organosilicate glass (SiCOH) with two methyl groups to three Si (modelled as Si27C18O45H54), reaction Si-O + H2S → Si-SH + H-O of one molecule with one Si-O bond, at one 1.63 Å bond picked as typical, with the attacked Si bonded to 3 O and 1 C, and the leaving O to 2 Si at an angle of 148° to the bond; transition-state theory on r²SCAN+rVV10 (remark: not checked against measurements; the glass is a bond-switching model; rough, as the saddle's unstable mode wasn't resolved; no tunnelling or back reaction); log10 of the prefactor in s⁻¹ (including the zero-point term, 25 °C): 11.6; log10 of the rate constant in s⁻¹ (once the molecule is beside the bond, 400 °C): -3.7; log10 of the rate per bond in s⁻¹ (in equilibrium with the gas at 1 bar, 400 °C): -11.0; log10 of the prefactor in s⁻¹ (including the zero-point term, 400 °C): 11.5; log10 of the rate constant in s⁻¹ (once the molecule is beside the bond, 900 °C): 2.7; log10 of the rate per bond in s⁻¹ (in equilibrium with the gas at 1 bar, 900 °C): -4.2
clean Ru(0001), reaction Hf(NMe2)4 → Hf(NMe2)3* + NMe2* (Hf(NMe2)4 = tetrakis(dimethylamido)hafnium) at a full inhibitor layer of benzaldehyde (bound by benzaldehyde → C7H5O* + ½ H2; 2.5 per nm²), lateral cell area: 1.57 nm²; rev-vdW-DF2//r²SCAN+rVV10 (remark: not checked against measurements; an unconfirmed saddle; the inhibitors move aside, over an unknown barrier); transition-state energy (relative to the separated reactants): 1.44 eV; activation barrier (from the adsorbed state): 2.22 eV; shift of the transition-state energy by the inhibitor (inhibited less uninhibited surface, each at its best site): 4.00 eV
BN(CH₃)₂(ads) → N(CH₃)₂(ads) + B(ads) on the Mo(110) surface; r²SCAN+rVV10//rev-vdW-DF2 (remark: the same calculation in rev-vdW-DF2 missed its lab check); activation barrier from the adsorbed reactant: 1.44 eV
amorphous In-Ga-Zn-O (In:Ga:Zn = 1:1:4), Zn atom (bonded to 4 O; 3.85 Å from the defect) at interstitial H (charge -1; as H on metal; nearest metals In at 1.8 Å, Ga at 2.4 Å, Zn at 2.6 Å, Zn at 2.7 Å and Ga at 3.3 Å); LAK on r²SCAN geometries (remark: such values missed their lab check; a learned potential made the glass; usually not the lowest form at this charge); quadrupole coupling C_Q of ⁶⁷Zn: -20.6 MHz
amorphous Si2N2O with 1.7 NH2, 3.4 OH and 3.4 NH per nm², etch step (*NH)2(*O)SiF + H2O(g) → (*NH)(*O)SiF(OH) + *NH2 (H2O breaking the Si-N back bond), at the Si that starts bonded to F at 1.59, O at 1.64, N at 1.69 and N at 1.71 Å, whose 1.71 Å bond breaks, 1.18 nm² cell; r²SCAN+rVV10 (remark: not checked against measurements; one patch of a glass that a learned potential made; one site of one small amorphous model; the surface is metastable, as it has a lower form); adsorption energy before reaction (negative if bound): -0.59 eV
2H-AlN, Ga_Al–v_N, energetically preferred configuration in each charge state; DD-r²SCAN (remark: its two charges lie on unlike sites or axes; not checked against measurements); transition level above valence band (0/-1): 5.16 eV; pressure coefficient of the transition level's height above the valence band (0/-1): 9 meV/GPa; pressure coefficient of the transition level's depth below the conduction band (0/-1): 35 meV/GPa
splitting of surface-bound BCl into adsorbed boron and chlorine atoms on Ni(111); r²SCAN+rVV10//rev-vdW-DF2 (remark: the same calculation in rev-vdW-DF2 missed its lab check); activation barrier from the adsorbed reactant: 1.08 eV
an interstitial H2 molecule in amorphous InGaZnO4 of low density (5.24 g/cm³), mean over sites beside voids; HISS + transition-state theory with r²SCAN prefactors (remark: a learned potential made the glass; not checked against measurements); log10 of the lowest-barrier hop's rate per second (charge 0, H2 moves to another place, at 100 °C): -2.0; log10 of the lowest-barrier hop's rate per second (charge 0, H2 moves to another place, at 250 °C): 1.9; log10 of the lowest-barrier hop's rate per second (charge 0, H2 moves to another place, at 400 °C): 4.0
product complex of the gas-phase ligand exchange RhCl(CO)2 + Al(N(CH3)2)3 → Rh(N(CH3)2)(CO)2 + Al(N(CH3)2)2Cl, spin multiplicity 1; ωB97X-D3(BJ); Rh-Cl distance (bond that the reaction breaks): 3.86 Å; Rh-Cl Mayer bond order (bond that the reaction breaks): 0.00; Al-N distance (bond that the reaction breaks): 1.91 Å; Al-N Mayer bond order (bond that the reaction breaks): 0.73; Rh-N distance (bond that the reaction forms): 2.13 Å; Rh-N Mayer bond order (bond that the reaction forms): 0.39
free-standing (110) slab of monoclinic (P21/c) ZrO₂ with 8 cation layers, clean slab; r²SCAN+rVV10 (remark: not checked against measurements); mean bond length in cation layer 1 (counted from the surface, mean of both faces): 2.079 Å; mean bond length in cation layer 2 (counted from the surface, mean of both faces): 2.137 Å; mean bond length in cation layer 3 (counted from the surface, mean of both faces): 2.134 Å; mean bond length in cation layer 4 (counted from the surface, mean of both faces): 2.139 Å
CF₃C(O)CO(ads) → CC(CF₃)O(ads) + O(ads) on the Rh(211) surface; r²SCAN+rVV10//rev-vdW-DF2 (remark: not checked against measurements; the slab's lower magnetic state isn't used); reaction energy (each species adsorbed separately): -0.57 eV
amorphous In-Ga-Zn-O (In:Ga:Zn = 1:3:2), O atom (neighbours Ga at 1.82 Å (which has 4 O), Zn at 1.87 Å (4 O), Ga at 1.88 Å (3 O); 3.06 Å from the defect) at an O vacancy (charge 0; the missing O was bonded to 3 Ga; nearest metals Ga at 1.4 Å, Ga at 1.7 Å, Ga at 1.9 Å, Zn at 3.5 Å and Zn at 3.5 Å), 1 eV line broadening, absolute energy scale set by the measured peak of ZnO; LAK with a full core hole on r²SCAN geometries (remark: such values missed their lab check; a learned potential made the glass); onset of the O K-edge absorption (where the cross-section reaches 0.25 Mb): 532.43 eV; centroid of the O K-edge absorption (over 528 to 548 eV): 538.81 eV; peak energy of the O K-edge absorption (1st of 2 peaks): 535.0 eV; peak energy of the O K-edge absorption (2nd of 2 peaks): 537.2 eV
rutile-phase TiO₂ doped substitutionally with 2 Sc in place of Ti and interstitially with 2 H per 8 formula units, lowest-energy configuration found, relaxed to zero stress, space group P1, parent rutile axes with a ≤ b; GGA-PBEsol (remark: the same calculation in PBEsol on the r2SCAN+rVV10 structure missed its lab check); optical permittivity along a: 5.84; optical permittivity along b: 5.85; optical permittivity along c: 6.60
Pca2₁ HfO₂ with 25% Ce on the cation sites, σ = 0, one Hf₂₄Ce₈O₆₄ SQS supercell, coherent polarization reversal with polar/spacer layer exchange; HSE06 on r²SCAN+rVV10 geometries (remark: not checked against measurements); switching barrier: 30.2 meV per formula unit
Al,Ta co-doped antipolar orthorhombic Pbca ZrO₂ with 3.12% Al and 3.12% Ta on the cation sites, zero stress, one Zr₃₀AlTaO₆₄ special quasirandom structure (SQS); HSE06 on r²SCAN+rVV10 geometries (remark: not checked against measurements); highest filled level relative to the polar Pca21 phase's (aligned at the anions): -0.09 eV; lowest empty level relative to the polar Pca21 phase's (aligned at the anions): -0.13 eV
gas-phase reaction SiH3N(C(CH3)(NCH3))(CH3) → HMe-amd + SiH2, HMe-amd: N,N'-dimethylacetamidine; optB88-vdW//PBE0-D3(BJ) (remark: not checked against measurements); reaction enthalpy at 298 K: 270.3 kJ/mol
rutile TiO2 with 1 Mg for Ti and 1 O vacancy in 8 formula units, lowest arrangement found, (001) film at -2% biaxial strain, space group Cm, the ideal rutile cell's axes a ≤ b; LDA (remark: not checked against measurements; the cell is polar, so this may be a frozen ferroelectric's response; undoped rutile TiO2 comes out much too soft; includes local shifts around the defects); ionic polarization from formal charges: 15.9 μC/cm²
interstitial Sb in OSG (SiCOH) (a quarter of bridging linkages CH₂), q = 0, ensemble mean over amorphous models, lowest-energy site in each; r²SCAN (remark: this method missed its lab check; the glass is a bond-switching model); distance from Sb to its nearest atom: 1.72 Å
amorphous In-Ga-Zn-O (In:Ga:Zn = 10:1:1), mean spectrum of 8 random O atoms, non-defective cell, melt-quench realization 3, spectrum broadened by 1 eV, photon energies calibrated using the experimental ZnO peak; LAK with a full core hole on r²SCAN geometries (remark: such values missed their lab check; a learned potential made the glass); onset of the O K-edge absorption (where the cross-section reaches 0.25 Mb): 531.47 eV; centroid of the O K-edge absorption (over 528 to 548 eV): 538.38 eV; peak energy of the O K-edge absorption (1st of 3 peaks): 533.3 eV; peak energy of the O K-edge absorption (2nd of 3 peaks): 535.7 eV; peak energy of the O K-edge absorption (3rd of 3 peaks): 538.8 eV
gaseous GeF(NH2)2⁻, singlet, anion of: diamidofluorogermanium; ωB97X-D3(BJ); zero-point energy: 1.412 eV; lowest harmonic wavenumber: 58 cm-1; highest harmonic wavenumber: 3583 cm-1
one magnesium adatom on free-standing graphene bearing a Stone-Wales defect, transition state for permeation through the layer; r²SCAN+rVV10; distance from the sheet's mid-plane: 0.33 Å; Bader charge of Mg: 1.65 e; Hirshfeld moment of Mg: 0.06 μB; net spin moment: 0 μB; shortest Mg-C distance: 1.99 Å; deformation energy of the sheet: 7.87 eV
HfZrO4 (space group Pc), vacancy of Hf next to a vacancy of O, polar orthorhombic phase, Hf and Zr in alternate (001) planes, charge -1, spin 1/2, on the O site with 2 Hf and 1 Zr at a mean 2.11 Å, about C1 symmetry, nucleus: O with 2 Zr at 2.04 to 2.15 Å and 1 Hf at 2.07 Å, 2.72 Å from the atom with the most spin; DD-PBE0 on HSE06 geometries (remark: this charge is never the stable one); isotropic ¹⁷O hyperfine coupling a: -3.58 MHz; axial ¹⁷O hyperfine coupling b (A∥ = a + 2b): -2.85 MHz; quadrupole coupling eQVzz/h of ¹⁷O: 2.07 MHz; net spin on the atom (in its Voronoi cell): 0.015 electrons
β-Si3N4(0001) with 6.0 F and 6.0 NH per nm², surface Si atom (bonded to 4 N; 2.7 Å below the surface's top heavy atom; one of 9 alike); r²SCAN+rVV10; shortest bond length Si-N: 1.71 Å; longest bond length Si-N: 1.74 Å
neutral S atom interacting with a neutral Ti atom in vacuum, lowest-energy spin-unrestricted solution found; scalar-relativistic LDA (remark: unlike r2SCAN's); net number of unpaired spins (1.6 Å apart): 0.00
aqueous-phase complex formation equilibrium [Al(H₂O)₆]³⁺ + H₃SiO₄⁻ ⇄ [Al(H₃SiO₄)(H₂O)₅]²⁺ + H₂O, ligand, in any protonation state: silicate; ωB97M-V/SMD//B3LYP-D4 with 12 explicit outer waters plus a DLPNO-CCSD(T) correction found without them (remark: the same calculation in ωB97M-V/SMD missed its lab check; the method's mean absolute error on like measurements is 2.3 log units); log10 of the binding constant at 25 °C: 5.0
Hf5Pd9P7 (space group Amm2), r2SCAN structure, axes a < c < b; LAK + Boltzmann transport with a constant mean free path (remark: the same calculation in r2SCAN missed its lab check; so anisotropic that a polycrystal's value can lie far from the mean); ordinary weak-field Hall coefficient at 295 K (negative if electron-like) (field along a): -6.66 ×10⁻¹⁰ m³/C; ordinary weak-field Hall coefficient at 295 K (negative if electron-like) (field along b): 2.86 ×10⁻¹⁰ m³/C; ordinary weak-field Hall coefficient at 295 K (negative if electron-like) (field along c): 21.3 ×10⁻¹⁰ m³/C; ordinary weak-field Hall coefficient at 295 K (negative if electron-like) (averaged over directions): 5.84 ×10⁻¹⁰ m³/C
a (100) superlattice of rutile TiO2 and GeO2, 1 and 1 cation planes in turn, stress-free, space group Cmmm, the ideal rutile cell's axes, single domain at 0 K and fixed strain; LDA (remark: the same calculation in r2SCAN+rVV10 missed its lab check; undoped rutile TiO2 comes out much too soft); lowest principal static permittivity: 23.1; middle principal static permittivity: 33.8; highest principal static permittivity: 113
δ-TaN (space group Fm-3m), at the r2SCAN equilibrium geometry; GGA-PBEsol (remark: the lattice has imaginary phonons at 295 K in one or more functionals); ballistic conductance per area (across the (001) plane): 1.48 ×10¹⁵ S/m²; ballistic conductance per area (across the (110) plane): 1.65 ×10¹⁵ S/m²; ballistic conductance per area (across the (111) plane): 1.69 ×10¹⁵ S/m²
the reaction EtCpH* → (EtCp)* + H* on Al/Ni-terminated NiAl(110), EtCpH: 1-ethylcyclopentadiene; RPBE//rev-vdW-DF2 (remark: the reactant is unbound in this method, so this means little); activation barrier from the adsorbed reactant: 0.57 eV
amorphous In-Zn mixed oxide with a molar In-to-Zn ratio of 1:1, O atom (bonded to 1 In and 4 Zn; 2.67 Å from the defect) at interstitial H (charge -1; as a hydroxyl; nearest metals Zn at 2.5 Å, Zn at 2.5 Å, Zn at 2.6 Å, In at 2.6 Å and In at 2.6 Å); LAK on r²SCAN geometries (remark: such values missed their lab check; a learned potential made the glass; metals trap two of the electrons, and in HSE06 such forms are almost never as stable as charge +1); quadrupole coupling C_Q of ¹⁷O: 3.18 MHz
LaNi2Al3 (space group Cmcm), r2SCAN structure, axes c < b < a; GGA-PBEsol; ballistic conductance per area (across the (001) plane): 0.379 ×10¹⁵ S/m²; ballistic conductance per area (across the (100) plane): 0.459 ×10¹⁵ S/m²; ballistic conductance per area (across the (010) plane): 0.385 ×10¹⁵ S/m²; ballistic conductance per area (across the (110) plane): 0.419 ×10¹⁵ S/m²; ballistic conductance per area (across the (101) plane): 0.394 ×10¹⁵ S/m²; ballistic conductance per area (across the (011) plane): 0.361 ×10¹⁵ S/m²
methylated a-SiO₂ slab modeling SiOCH, bearing 2.8 Si-CH₃ groups and 1.4 OH groups per nm², reaction C3H9OSi* + H* → C3H10OSi at a full inhibitor layer of (diethylamino)trimethylsilane (bound by SiMe3(NEt2) + H* → SiC3H9* + C4H11N; 0.7 per nm²), lateral cell area: 1.45 nm²; optB88-vdW//r²SCAN+rVV10 (remark: r2SCAN+rVV10 missed its lab check on layers' densities and losses; from a constrained structure, not a true saddle; one patch of a glass that a learned potential made; the products lie above the transition state; the saddle may be that of another motion; the slab may have a lower form); activation barrier: 5.32 eV